Calculated properties

compound; theory; remark; segregation energy from its most stable site in bulk Ir (negative if bound) [eV]
Cl diffusion along the symmetrical [1-10] tilt boundary (Σ = 3, (112) boundary plane) in face-centred cubic Ir; r2SCAN meta-GGA; this method missed its lab check; -1.52